Simulation summary

[HSE06] gamma-Mg2GeO4, neutral V_O defect: net magnetic moment of the vacancy supercell relative to the pristine supercell = 0.00 Bohr magnetons
[r2SCAN] sudburyite (PdSb) (space group P63/mmc), (10-11) surface: E_surf = 0.8 J m-2
[r2SCAN] Bi3Pd2Sr3 (space group Cmcm, orthorhombic), neutral V_Bi defect, Bi-rich growth conditions: defect formation enthalpy ΔH_f = 1.6 eV
[r2SCAN+rVV10] MoHfO4 (space group Cmmm, orthorhombic) (remark: the magnetic order is undecided): magnetization M = 0.3 μ_B/atom
[r2SCAN] TiTa63N64 (space group Fm-3m): D_calc = 14.93 g/cm3, energy above the convex hull of competing phases = 361 meV per atom, crystal binding energy relative to isolated atoms = 7.35 eV per atom, electronic DOS g(E_F) = 0.28 per eV per atom
[r2SCAN] InGd3O6 (space group R-3, rhombohedral), neutral V_O defect: net magnetic moment of the vacancy supercell relative to the pristine supercell = 0.00 Bohr magnetons
[r2SCAN] TiCrLaCaO6 (space group Pc, monoclinic): magnetization M = 0.0 μ_B/atom
[r2SCAN] Sn7Sc3 (space group Cmmm, orthorhombic): shear modulus G = 28 GPa, tensile modulus = 74 GPa
[r2SCAN+rVV10] Ag8Cd4PdGe3Te12Se4 (space group Cm): D_calc = 6.06 g/cm3, energy above the convex hull of competing phases = 86 meV per atom, crystal binding energy relative to isolated atoms = 2.91 eV per atom, electronic DOS g(E_F) = 0.21 per eV per atom
[G0W0@r2SCAN] InO (space group I4/mmm), start: r²SCAN: minimum direct band gap E_g (G0W0 on r2SCAN) = 1.91 eV, energy difference between the lowest direct and fundamental quasiparticle gaps (G₀W₀, r²SCAN starting point) = 0.00 eV
[HSE06] HfLaSbO6 (space group P312, trigonal): clamped-ion dielectric permittivity ε(∞) = 3.60, lowest zone-center optical phonon frequency = 103 1/cm, highest Γ-point phonon frequency including LO–TO splitting = 696 1/cm
[r2SCAN] CoThSi3 (space group I4mm, tetragonal): magnetization M = 0.0 μ_B/atom
[r2SCAN] Ti8N5 (001) surface (space group P-4m2, tetragonal): E_surf = 1.8 J m-2
[r2SCAN+rVV10] Bi6In2Ba5 (space group Pbam, orthorhombic): formation energy per atom = -0.9 eV per atom
[r2SCAN] TiGeO4 (110) surface (space group Cmmm, orthorhombic): E_surf = 1.1 J m-2
[r2SCAN] CuPd5Mn2 (space group I4/mmm, tetragonal): shear modulus G = 61 GPa, tensile modulus = 163 GPa